monoclinic ZrO2, Hg_Zr, charge -1, spin 1/2, about C1 symmetry, nucleus: Zr with 7 O at 2.01 to 2.33 Å, 4.67 Å from the atom with the most spin
functional: HSE06
remark: this charge is never the stable one; the isotropic part is numerically unsure by about 3 MHz; the isotropic part lacks core polarization
⁹¹Zr isotropic hyperfine coupling constant: -16.1 MHz